Calculated properties

An isolated [0001] wire in vacuum, 0.46 nm in diameter, of trigonal Ta2N (space group P-3m1, No. 164) (6 atoms per unit cell, composition Ta4N2) was studied in RPBE on rescaled r2SCAN geometries (remark: not checked against measurements), where its energy per atom relative to the bulk crystal at 0 K equals 1.862 eV/atom and its excess energy normalized by the nominal surface area at 0 K equals 2.50 J/m2.

Within RPBE on rescaled r2SCAN geometries, a self-supporting film (orientation (110), thickness 0.88 nm) of tetragonal Al3Os2 (space group I4/mmm, No. 139) (number of atomic layers N = 4) (remark: not checked against measurements) is found to have an energy per atom relative to the bulk crystal at 0 K of 0.389 eV/atom and an excess energy normalized by the nominal surface area at 0 K of 1.95 J/m2.

Within PBEsol on rescaled r2SCAN geometries, an isolated [110] wire in vacuum, 0.93 nm in diameter, of tetragonal AlTi (space group P4/mmm, No. 123) (hkl referred to the four-atom cell, 12 atoms/period (Al6Ti6)) (remark: not checked against measurements) is found to have an energy per atom relative to the bulk crystal at 0 K of 0.939 eV/atom and an excess energy normalized by the nominal surface area at 0 K of 2.21 J/m2.

Within PBEsol on rescaled r2SCAN geometries, a free-standing 1.46 nm thick (110) film of OsSi (space group Pm-3m) (7 atomic layers) (remark: not checked against measurements) is found to have an energy per atom relative to the bulk crystal at 0 K of 0.225 eV/atom and an excess energy normalized by the nominal surface area at 0 K of 2.07 J/m2.

An isolated [010] wire in vacuum, 0.77 nm in diameter, of orthorhombic AlCu3 (space group Pmmn, No. 59) (a shorter than b, 20 atoms per repeat, as Al5Cu15) was studied in PBEsol on rescaled r2SCAN geometries (remark: not checked against measurements), where its energy per atom relative to the bulk crystal at 0 K equals 0.726 eV/atom and its excess energy normalized by the nominal surface area at 0 K equals 1.87 J/m2.

Within r2SCAN, an isolated [100] wire in vacuum, 0.59 nm in diameter, of cubic Al2Au (space group Fm-3m, No. 225) (9 atoms per unit cell, composition Al6Au3) (remark: not checked against measurements; partly reconstructed from the ideal cut; magnetic here, unlike the bulk, perhaps spuriously) is found to have an energy per atom relative to the bulk crystal at 0 K of 1.088 eV/atom and an excess energy normalized by the nominal surface area at 0 K of 1.42 J/m2.

Within PBEsol on rescaled r2SCAN geometries, a self-supporting film (orientation (111), thickness 0.64 nm) of cubic AlNb3 (space group Pm-3n, No. 223) (9 atomic layers, symmetric Al termination) (remark: not checked against measurements) is found to have an energy ΔE above the bulk crystal at T = 0 K with Al metal as the reservoir for atoms in excess of stoichiometry of 0.713 eV/atom and a 0 K surface excess energy per nominal area with a metallic Al reservoir for off-stoichiometric atoms of 2.10 J/m2.

Within RPBE on rescaled r2SCAN geometries, a self-supporting film (orientation (111), thickness 0.65 nm) of cubic HfN (space group Fm-3m, No. 225) (5 atomic layers, symmetric Hf termination) (remark: not checked against measurements) is found to have an energy ΔE above the bulk crystal at T = 0 K with Hf metal as the reservoir for atoms in excess of stoichiometry of 0.428 eV/atom and a 0 K surface excess energy per nominal area with a metallic Hf reservoir for off-stoichiometric atoms of 1.91 J/m2.